Simulation summary

formula, symmetry, case, method, remark, result
titanium tin sulfide (TiSnS4), #10, -, SevenNet-l3i5 (machine-learned potential), doubtful: it includes the strain energy of another functional's geometry, formation energy -0.79 eV/atom
ordered W0.75Mo0.25Se2, #25, "neutral W vacancy (V_W) (site 1 of 3), 24-site supercell", DFT-LDA, doubtful, net spin moment of the cell 0.445 μB; largest spin moment on one atom 0.049 μB